{"formula": "thermal PtSi ALD on PtSi(011) (Si termination, b < a < c) with Pt(PF3)4 precursor followed by Si3H8 co-reactant", "case": "doses: 10 Pa for 2 s then 100 Pa for 10 s, with 5 s purges", "xc": "a mean-field microkinetic model on optB88-vdW//rev-vdW-DF2 (worse than guessing on published processes)", "remark": "this model missed its lab check; growth from the precursor alone may be false; its growth probably isn't truly self-limited; saturation is unsure, as dense layers rebuild the surface; unlimited, CVD-like growth from an endless supply of gas; the amount may depend on the film's assumed reach", "net GPC (Pt, 300 °C) [atoms/nm²]": 21, "net GPC (Si, 300 °C) [atoms/nm²]": 21, "net GPC (Pt, 400 °C) [atoms/nm²]": 72, "net GPC (Si, 400 °C) [atoms/nm²]": 72}